When a neutral La-on-Mg antisite (La(Mg)) in magnesium lanthanum yttrium oxide (MgLa2YO) (space group No. 123) (40-atom simulation cell, with respect to the elemental phases) is calculated with LDA (remark: doubtful: it includes the strain energy of another functional's geometry), the formation energy is 0.6 eV.
When the neutral B vacancy (V(B)) (next to 3 N) in B5N4P (space group No. 44) (70-atom simulation cell, with respect to the elemental phases) is calculated with PET-MAD-S 1.6+D3(BJ) (machine-learned potential) (remark: doubtful: the cell isn't fully relaxed), the formation energy is 3.6 eV.
We ran HSE06 on the neutral O vacancy (V(O)) (site 6 of 8) in magnesium indium tin oxide (Mg3In2SnO8) (space group No. 8) (28-atom simulation cell, with respect to the elemental phases) (remark: doubtful: it includes the strain energy of another functional's geometry) and found that its formation energy is 3.9 eV.
We ran r²SCAN on a neutral Mo vacancy in TaW5Mo2 (space group I4/mmm) (32-atom cell, from the pure elements) and found that its formation energy is 4.4 eV.
We ran HSE06 on the neutral Ge vacancy (V(Ge)) in lanthanum zirconium nickel germanide (LaZrNi2Ge2) (space group No. 164) (24-atom simulation cell, with respect to the elemental phases) (remark: doubtful: it includes the strain energy of another functional's geometry) and found that its formation energy is 3.3 eV.
When the neutral Sc vacancy (V(Sc)) in barium scandium niobium oxide (Ba3Sc2NbO9) (space group No. 164) (30-atom simulation cell, with respect to the elemental phases) is calculated with PBEsol, the formation energy is 14.4 eV.
We ran PET-OMat-S (machine-learned potential) on a neutral Pd-on-Y antisite (Pd(Y)) (4-fold site) in intermetallic Y3Pd2 (space group No. 127) (supercell of 30 atoms, under palladium-rich conditions) and found that its formation energy is -2.3 eV.
We ran SevenNet-l3i5 (machine-learned potential) on a neutral O vacancy (next to 2 Cd, 1 Mg and 1 Zn) in Mg2CdZnO4 (space group Cm) (32-atom cell, from the pure elements) and found that its formation energy is 3.1 eV.